Computed values

Q: What does optB88-vdW on rev-vdW-DF2 geometries give for an ordered monolayer of the phosphonic acid C2H7O3P (R-PO(OH)2 → RPO3H* + ½ H2, R = ethyl) on (110) face of bare molybdenum (remark: not checked against measurements; a small difference, which magnifies errors)?
A: The reaction energy per added molecule (on going from 3.58 to 4.09 per nm², negative if favourable) is -3.5 eV and the reaction energy per added molecule (on going from 4.09 to 4.77 per nm², negative if favourable) is -3.8 eV.

Q: What does rev-vdW-DF2//r2SCAN+rVV10 give for an inhibitor layer of methoxytrimethylsilane (bound by SiMe3(OMe) + H* → SiC3H9* + CH4O) on a-HfO₂ with an OH site density of 6.7 sites/nm² (lateral cell area: 1.19 nm²) (remark: r2SCAN+rVV10 missed its lab check on layers' densities and losses; one patch of a glass that a learned potential made)?
A: The reaction energy per added molecule (from 0 to 0.8 per nm²) is -0.37 eV, the reaction energy per added molecule (from 0.8 to 1.7 per nm²) is -0.40 eV, the reaction energy per added molecule (from 1.7 to 2.5 per nm²) is -0.12 eV and the reaction energy per added molecule (from 2.5 to 3.3 per nm²) is 0.20 eV.

Q: What does optB88-vdW//r2SCAN+rVV10 give for an inhibitor layer of pentanenitrile (bound by BuCN → C5H8N* + ½ H2) on bare copper(111) (lateral cell area: 1.48 nm²) (remark: r2SCAN+rVV10 missed its lab check on layers' densities and losses; the full layer is unfavourable at 200 °C and 100 Pa; this layer may not form)?
A: The reaction energy per added molecule (from 5.4 to 6.1 per nm²) is 0.27 eV and the reaction energy per added molecule (from 6.1 to 6.7 per nm²) is 0.85 eV.

Q: What does rev-vdW-DF2//r2SCAN+rVV10 give for an inhibitor layer of (3-aminopropyl)triethoxysilane (bound by APTES → SiC7H18NO2* + C2H5O*) on bare tungsten(110) (lateral cell area: 1.48 nm²) (remark: r2SCAN+rVV10 missed its lab check on layers' densities and losses)?
A: The reaction energy per added molecule (from 0 to 0.7 per nm²) is -3.84 eV, the reaction energy per added molecule (from 0.7 to 1.3 per nm²) is -2.46 eV and the reaction energy per added molecule (from 1.3 to 2 per nm²) is 1.74 eV.

Task: estimate the optB88-vdW on rev-vdW-DF2 geometries result for an ordered monolayer of the aminosilane C6H17NSi (O-H* + R-SiMe2(NMe2) → O-SiMe2R* + HNMe2, R = ethyl) on hydroxylated α-quartz SiO₂(0001) (9.7 geminal silanols/nm²) (remark: not checked against measurements; a small difference, which magnifies errors).
Answer: reaction energy per added molecule (on going from 1.95 to 2.44 per nm², negative if favourable) -0.9 eV and reaction energy per added molecule (on going from 2.44 to 3.25 per nm², negative if favourable) 0.5 eV